Si4GeC3 (P-43m), neutral Si_Ge, 32-atom cell; TPSS; N(E) within ~0.4 eV of EF 0.102 states/eV per atom